First-principles data

Crystal  Case  Method  Remark  Vertical IE [eV]  Ionization energy (adiabatic, cation in loosely held pieces) [eV]  EA_v [eV]  Adiabatic electron affinity (AEA) with the anion as a loose complex of fragments [eV]
gaseous WF6(SMe2)  name: (dimethyl sulfide)hexafluorotungsten  ωB97M-V//ωB97X-D3(BJ)  not checked against measurements  10.49  8.48  1.90  3.33